Simulation summary

TiVBr6 [P-31m] was studied in r²SCAN+U+rVV10, where its average atomic basin volume of titanium from Bader analysis equals 9.1 Å³, its average atomic basin volume of vanadium from Bader analysis equals 11.2 Å³ and its average atomic basin volume of bromine from Bader analysis equals 34.5 Å³.
Within DFT-r2SCAN, Ag₅Au₄In [C2/m] is found to have a minimum Ag–Au interatomic distance of 2.87 Å, an Ag–Ag nearest-neighbor distance of 2.89 Å and a minimum Au–In interatomic distance of 2.89 Å.
Gd₃WO₆(BO₃) [P6₃] was studied in DFT-r2SCAN, where its asymptotic Curie temperature equals -0.97 K.
FrRb(O₂)₂ [C2/m] was studied in DFT-r2SCAN, where its hull distance equals 4 meV/atom, its theoretical density equals 4.61 g cm⁻³ and its E_form (SOC) equals -0.909 eV/atom.
Within DFT-r2SCAN, Sr2In3Al [Cm] is found to have a bare Drude plasma energy of 2.72 eV, a minimum unscreened plasma energy over polarizations of 2.18 eV, a lowest-energy plasmon of 11.14 eV, a total solar absorptance of an opaque surface of 42 %, a visible transmittance T_vis at a film thickness of 10 nm of 14 % and a hyperbolic bandwidth of 0.00 eV.
Within r²SCAN+rVV10, Pb₂HgI₄ [R3̄m] is found to have a hull distance of 57 meV/atom, a cohesive energy E_c of 2.39 eV/atom, a theoretical density of 6.33 g cm⁻³ and an E_form (SOC) of -0.484 eV/atom.
Li₂Ca₂Si₅O₁₃ [P1̄] was studied in DFT-HSE06, where its calculated smallest valence-to-conduction band separation at the same k-point equals 6.72 eV and its calculated fundamental gap including spin–orbit effects equals 6.71 eV.
PtBeSi [Pnma] was studied in DFT-r2SCAN, where its avg. Bader charge (Pt) equals -2.39 e, its avg. Bader charge (Be) equals 1.60 e and its avg. Bader charge (Si) equals 0.78 e.